amorphous phase of In-Ga-Zn-O with 2:1:2 cation stoichiometry, O atom (neighbours Ga at 1.89 Å (which has 5 O), Zn at 1.94 Å (4 O), Zn at 1.94 Å (4 O); 3.45 Å from the defect) at interstitial H (charge -1; as H on metal; nearest metals Zn at 1.6 Å, In at 2.1 Å, Zn at 2.5 Å, Ga at 2.5 Å and Zn at 3.2 Å) by DFT-r2SCAN (remark: such values missed their lab check; a learned potential made the glass; usually not the lowest form at this charge; includes a lasting rearrangement of the glass; the sign means little, as η is near 1) -> ¹⁷O NMR quadrupolar coupling parameter C_Q 3.14 MHz, EFG asymmetry parameter η 0.91
free pair of neutral sulfur and iron atoms, lowest state found, φ defined by V(r) = (Z_1Z_2e²/4πε_0r)φ(r) by scalar-relativistic r2SCAN (remark: not checked against measurements) -> screening function at an interatomic distance of 1.8 Å -0.00104
gas-phase reaction Ga(OtBu)3 + HF → GaF(OtBu)2 + tBuOH by CCSD(T)//PBE0-D3(BJ) (remark: not checked against measurements) -> heat of reaction at 298 K (ΔH, negative if exothermic) -12.2 kJ/mol
ZrCl4 on clean W(110), intact molecule, surface coverage 0.88 nm^-2 by r2SCAN+rVV10 (remark: partly dissociated, with a bond stretched by over 18%) -> net Bader charge of the adsorbate -1.02 e, ΔΦ -0.63 eV